Task: estimate the HSE06 result for substitutional silver on the indium site (Ag_In) in In2RuHf6 (P-62m) (substituted fraction x = 1/6).
Answer: near-Fermi-level density of states (DOS, window half-width ≈ 0.4 eV) 0.769 states/eV per atom